Task: estimate the result of a mean-field microkinetic model on optB88-vdW//rev-vdW-DF2 (worse than guessing on published processes) for thermal atomic layer deposition of Co on Co(0001) using cyclopentadienylcobalt dicarbonyl followed by CH3OH (doses: 10 Pa for 2 s then 100 Pa for 10 s, with 5 s purges) (remark: this model missed its lab check; the model has no sink for the precursor's carbon, so any that stays limits growth; saturation is unsure, as dense layers rebuild the surface; no growth of Co, with solid C favoured; that may be false, as this functional puts deposition too far uphill).
Answer: net Co GPC at 100 °C 0.00 atoms/nm², net Co GPC at 200 °C 0.00 atoms/nm², net Co GPC at 300 °C 0.00 atoms/nm² and net Co GPC at 400 °C 0.00 atoms/nm²